Hg2Sb3Br (C2/c, no. 15) was studied in r2SCAN+rVV10, where its Hg 5d orbital occupancy per atom equals 9.9, its centre of gravity of the occupied Hg 5d states with respect to the top of the valence band equals -6.63 eV, its Sb 5s orbital occupancy per atom equals 1.8, its centre of gravity of the occupied Sb 5s states with respect to the top of the valence band equals -8.86 eV, its Sb 5p orbital occupancy per atom equals 3.4 and its Br 4p orbital occupancy per atom equals 5.7.
Within DFT-r2SCAN, lanthanum ultraphosphate (LaP5O14) (Pmna, no. 53) is found to have a La 5d orbital occupancy per atom of 1.0, a centre of gravity of the occupied La 5d states with respect to the top of the valence band of -3.54 eV, a La 4f orbital occupancy per atom of 0.2, a centre of gravity of the occupied La 4f states with respect to the top of the valence band of -2.29 eV, a P 3p orbital occupancy per atom of 1.1 and a centre of gravity of the occupied P 3p states with respect to the top of the valence band of -5.88 eV.
CdSnAsP (Cc, no. 9) was studied in r2SCAN+rVV10, where its Cd 4d orbital occupancy per atom equals 10, its centre of gravity of the occupied Cd 4d states with respect to the top of the valence band equals -8.48 eV, its Sn 5s orbital occupancy per atom equals 1.3, its centre of gravity of the occupied Sn 5s states with respect to the top of the valence band equals -8.26 eV, its Sn 5p orbital occupancy per atom equals 2.2 and its As 4s orbital occupancy per atom equals 1.7.
Within r2SCAN+rVV10, LiIn2S3I (Cm) is found to have an In 5s orbital occupancy per atom of 0.9, a centre of gravity of the occupied In 5s states with respect to the top of the valence band of -6.32 eV, an In 5p orbital occupancy per atom of 1.5, a S 3p orbital occupancy per atom of 4.8, a centre of gravity of the occupied S 3p states with respect to the top of the valence band of -2.32 eV and an I 5p orbital occupancy per atom of 5.3.
intermetallic VZnSn4 (P4/mcc, no. 124) was studied in DFT-r2SCAN, where its Sn 5p orbital occupancy per atom equals 2.6 and its centre of gravity of the occupied Sn 5p states with respect to the Fermi energy equals -3.27 eV.
C28H32CdN2O4P2S4 (P-1) was studied in r2SCAN+rVV10, where its C 2p orbital occupancy per atom equals 2.8, its centre of gravity of the occupied C 2p states with respect to the top of the valence band equals -5.40 eV, its P 3p orbital occupancy per atom equals 1.7, its centre of gravity of the occupied P 3p states with respect to the top of the valence band equals -5.41 eV, its O 2p orbital occupancy per atom equals 4.4 and its centre of gravity of the occupied O 2p states with respect to the top of the valence band equals -5.00 eV.
NiV5(PO4)6 (P1, no. 1) was studied in r2SCAN+U, where its O 2p orbital occupancy per atom equals 5.0 and its centre of gravity of the occupied O 2p states with respect to the top of the valence band equals -4.84 eV.
intermetallic TiNi6Al3 (P21/m, no. 11) was studied in DFT-r2SCAN, where its Ti 3d orbital occupancy per atom equals 2.9, its centre of gravity of the occupied Ti 3d states with respect to the Fermi energy equals -2.62 eV, its Ni 3d orbital occupancy per atom equals 8.9, its centre of gravity of the occupied Ni 3d states with respect to the Fermi energy equals -2.35 eV, its Al 3p orbital occupancy per atom equals 2.5 and its centre of gravity of the occupied Al 3p states with respect to the Fermi energy equals -4.48 eV.
Within DFT-r2SCAN, Ru3Ga2Ge (ruthenium gallium germanide) (Cmmm, no. 65) is found to have a Ge 4s orbital occupancy per atom of 1.2, a centre of gravity of the occupied Ge 4s states with respect to the Fermi energy of -9.81 eV, a Ge 4p orbital occupancy per atom of 2.5 and a centre of gravity of the occupied Ge 4p states with respect to the Fermi energy of -4.51 eV.
FrTl4Br5 (francium thallium bromide) (Immm, no. 71) was studied in r2SCAN+rVV10, where its Tl 6s orbital occupancy per atom equals 2.0, its centre of gravity of the occupied Tl 6s states with respect to the top of the valence band equals -3.78 eV, its Tl 6p orbital occupancy per atom equals 0.8, its Br 4p orbital occupancy per atom equals 5.4 and its centre of gravity of the occupied Br 4p states with respect to the top of the valence band equals -1.70 eV.
InGa2Ge2 (indium gallium germanide) (I4/mmm, no. 139) was studied in DFT-r2SCAN, where its In 5s orbital occupancy per atom equals 1.6, its centre of gravity of the occupied In 5s states with respect to the Fermi energy equals -4.03 eV, its In 5p orbital occupancy per atom equals 1.1, its centre of gravity of the occupied In 5p states with respect to the Fermi energy equals -4.37 eV, its Ga 4s orbital occupancy per atom equals 1.2 and its centre of gravity of the occupied Ga 4s states with respect to the Fermi energy equals -5.85 eV.
Within r2SCAN+rVV10, C12H8Eu2N4O14 (C2/c, no. 15) is found to have a Eu 5d orbital occupancy per atom of 1.2, a centre of gravity of the occupied Eu 5d states with respect to the top of the valence band of -4.11 eV, a Eu 4f orbital occupancy per atom of 6.2, a centre of gravity of the occupied Eu 4f states with respect to the top of the valence band of -0.95 eV, a C 2p orbital occupancy per atom of 2.2 and a centre of gravity of the occupied C 2p states with respect to the top of the valence band of -5.64 eV.
quartz-type boron orthophosphate (P3121, no. 152) was studied in DFT-r2SCAN, where its B 2p orbital occupancy per atom equals 1.1, its centre of gravity of the occupied B 2p states with respect to the top of the valence band equals -6.84 eV, its P 3p orbital occupancy per atom equals 1.1, its centre of gravity of the occupied P 3p states with respect to the top of the valence band equals -6.07 eV, its O 2p orbital occupancy per atom equals 5.0 and its centre of gravity of the occupied O 2p states with respect to the top of the valence band equals -3.28 eV.
intermetallic Hf2V3Mo (R-3m, no. 166) was studied in DFT-r2SCAN, where its Hf 5d orbital occupancy per atom equals 3.0, its centre of gravity of the occupied Hf 5d states with respect to the Fermi energy equals -1.33 eV, its V 3d orbital occupancy per atom equals 3.9, its centre of gravity of the occupied V 3d states with respect to the Fermi energy equals -1.17 eV, its Mo 4d orbital occupancy per atom equals 5.6 and its centre of gravity of the occupied Mo 4d states with respect to the Fermi energy equals -1.91 eV.
Within DFT-r2SCAN, intermetallic LaTi2Ga4 (I4/mmm, no. 139) is found to have a Ga 4s orbital occupancy per atom of 1.1, a centre of gravity of the occupied Ga 4s states with respect to the Fermi energy of -6.68 eV, a Ga 4p orbital occupancy per atom of 2.2 and a centre of gravity of the occupied Ga 4p states with respect to the Fermi energy of -3.05 eV.
YCuGeTe3 (Pnma, no. 62) was studied in r2SCAN+rVV10, where its Y 4d orbital occupancy per atom equals 1.9, its Cu 3d orbital occupancy per atom equals 9.7, its centre of gravity of the occupied Cu 3d states with respect to the top of the valence band equals -2.93 eV, its Ge 4s orbital occupancy per atom equals 1.9, its centre of gravity of the occupied Ge 4s states with respect to the top of the valence band equals -7.26 eV and its Ge 4p orbital occupancy per atom equals 2.2.
Sr3In2Cl8 (strontium indium chloride) (C2/m, no. 12) was studied in r2SCAN+rVV10, where its In 5s orbital occupancy per atom equals 2.0, its centre of gravity of the occupied In 5s states with respect to the top of the valence band equals -1.78 eV, its In 5p orbital occupancy per atom equals 0.7, its Cl 3p orbital occupancy per atom equals 5.7 and its centre of gravity of the occupied Cl 3p states with respect to the top of the valence band equals -2.40 eV.
intermetallic YPd9Bi2 (P4/mmm, no. 123) was studied in DFT-r2SCAN, where its Bi 6p orbital occupancy per atom equals 2.9 and its centre of gravity of the occupied Bi 6p states with respect to the Fermi energy equals -4.73 eV.
Li2Tl (Cmcm) was studied in DFT-r2SCAN, where its Tl 6s orbital occupancy per atom equals 1.5, its centre of gravity of the occupied Tl 6s states with respect to the Fermi energy equals -6.60 eV, its Tl 6p orbital occupancy per atom equals 2.7 and its centre of gravity of the occupied Tl 6p states with respect to the Fermi energy equals -1.66 eV.
Within DFT-r2SCAN, MnNi2Ga2 (P-3m1) is found to have a Mn 3d orbital occupancy per atom of 5.6, a centre of gravity of the occupied Mn 3d states with respect to the Fermi energy of -2.88 eV, a Ni 3d orbital occupancy per atom of 8.9, a centre of gravity of the occupied Ni 3d states with respect to the Fermi energy of -2.10 eV, a Ga 4s orbital occupancy per atom of 1.2 and a centre of gravity of the occupied Ga 4s states with respect to the Fermi energy of -6.95 eV.
CsHgF2 (cesium mercury fluoride) (P21/c, no. 14) was studied in DFT-r2SCAN, where its Cs 5p orbital occupancy per atom equals 6.0, its centre of gravity of the occupied Cs 5p states with respect to the top of the valence band equals -6.76 eV, its Hg 5d orbital occupancy per atom equals 9.9, its centre of gravity of the occupied Hg 5d states with respect to the top of the valence band equals -5.24 eV, its F 2p orbital occupancy per atom equals 5.8 and its centre of gravity of the occupied F 2p states with respect to the top of the valence band equals -2.50 eV.
Within DFT-r2SCAN, Mg3Hf2ZrN6 (magnesium hafnium zirconium nitride) (C2/m, no. 12) is found to have a Hf 5d orbital occupancy per atom of 2.1, a centre of gravity of the occupied Hf 5d states with respect to the top of the valence band of -3.27 eV, a Zr 4d orbital occupancy per atom of 2.1, a centre of gravity of the occupied Zr 4d states with respect to the top of the valence band of -3.25 eV, a N 2p orbital occupancy per atom of 4.5 and a centre of gravity of the occupied N 2p states with respect to the top of the valence band of -2.47 eV.
Within DFT-r2SCAN, AcScGeO5 (C2/c, no. 15) is found to have a Ge 4s orbital occupancy per atom of 0.5, a centre of gravity of the occupied Ge 4s states with respect to the top of the valence band of -6.72 eV, a Ge 4p orbital occupancy per atom of 1.0, a centre of gravity of the occupied Ge 4p states with respect to the top of the valence band of -3.92 eV, an O 2p orbital occupancy per atom of 4.9 and a centre of gravity of the occupied O 2p states with respect to the top of the valence band of -2.00 eV.
Within DFT-r2SCAN, Rb4NaCu3F12 (rubidium sodium copper fluoride) (I4/mmm, no. 139) is found to have a Rb 4p orbital occupancy per atom of 6.0, a centre of gravity of the occupied Rb 4p states with respect to the top of the valence band of -8.43 eV, a Cu 3d orbital occupancy per atom of 9.0, a centre of gravity of the occupied Cu 3d states with respect to the top of the valence band of -2.79 eV, a F 2p orbital occupancy per atom of 5.7 and a centre of gravity of the occupied F 2p states with respect to the top of the valence band of -3.29 eV.